First-principles data

When the reaction MoH(C5H5)2* + H2 → MoH2(C5H5)2* + H* (with that H on an atom that held the fragment) on TiN(111), with a full layer of O in the places of the next N, and H on one O in three, carrying the product of O-H* + MoCp2H2 → O-MoH(C5H5)2* + H2 (0.93 nm² cell, gas at 10 Pa) is calculated with transition-state theory on r2SCAN+rVV10 (remark: not checked against measurements; a product has no bond to the surface, and might desorb; a structure isn't fully relaxed; other bonds change too; the precursor's own reaction is doubtful; the reference surface relaxed to a lower form), the log10 k_r (reverse reaction, k_r in s⁻¹) at 250 °C is -11.1.
We ran transition-state theory on r2SCAN+rVV10 on the reaction MoCl5 → MoCl4* + Cl* at a full inhibitor layer of (3-aminopropyl)triethoxysilane (bound by APTES → SiC7H18NO2* + C2H5O*; 1.3 per nm²) on W(110) (clean surface) (1.48 nm² cell, gas at 10 Pa) (remark: not checked against measurements; from a constrained structure, not a true saddle; other bonds change too; the reference layer relaxed to a lower form; with estimated vibrations) and found that its log10 k_r (reverse reaction, k_r in s⁻¹) at 400 °C is 10.3.
When the reaction [C6H4N3]* + HfCp(NMe2)3 → NMe2* + [C6H4N3]Hf(C5H5)(NMe2)2* (HfCp(NMe2)3 = (cyclopentadienyl)tris(dimethylamido)hafnium) at a full inhibitor layer of benzotriazole (bound by benzotriazole + OH* → C6H4N3* + H2O; 4.2 per nm²) on amorphous HfO2 film surface with an areal OH density of 6.7/nm² (1.19 nm² cell, gas at 10 Pa) is calculated with transition-state theory on rev-vdW-DF2//r2SCAN+rVV10 (remark: not checked against measurements; a higher saddle may lie on the way; a product has no bond to the surface, and might desorb; from a constrained structure, not a true saddle; one patch of a glass that a learned potential made; with estimated vibrations), the log10 k_r (reverse reaction, k_r in s⁻¹) at 250 °C is -13.2.
When the reaction Hf(NMe2)4 → C8H23HfN4* + H* (by C-H scission; Hf(NMe2)4 = tetrakis(dimethylamido)hafnium) at a full inhibitor layer of butanoic acid (bound by nPrCOOH → C4H7O2* + ½ H2; 6.1 per nm²), less one molecule per cell, on Cu(111) (clean surface) (1.48 nm² cell, gas at 10 Pa) is calculated with transition-state theory on rev-vdW-DF2//r2SCAN+rVV10 (remark: not checked against measurements; a product has no bond to the surface, and might desorb; an unconfirmed saddle; the inhibitors move aside, over an unknown barrier; with estimated vibrations), the log10 k_r (reverse reaction, k_r in s⁻¹) at 250 °C is 1.7.
When the reaction SiC4H10* + SiC4H9* + H* → Si2C4H11* + C4H9* at a full inhibitor layer of butylsilane (bound by SiH3(nBu) → SiC4H10* + H2; 6.3 per nm²) on Ru(0001) (clean surface) (1.57 nm² cell) is calculated with transition-state theory on r2SCAN+rVV10 (remark: this method missed its lab check on layers' densities and losses; the products may lie far above their lowest places; with estimated vibrations), the log10 k_r (reverse reaction, k_r in s⁻¹) at 250 °C is 8.4.